Computed values

DFT-r2SCAN gives cubic BN (F-43m) with Be/(Be+B) = 3.12% (2.7×10²¹ cm⁻³) (periodically repeated neutral impurity with -43m point symmetry, at the pure host's r2SCAN lattice constants) (remark: not checked against measurements) a mean NN distance dNN of Be of 1.648 Å, an off-centre displacement of beryllium of 0.00 Å and an avg. NN bond length of the replaced host atom (undoped) of 1.563 Å.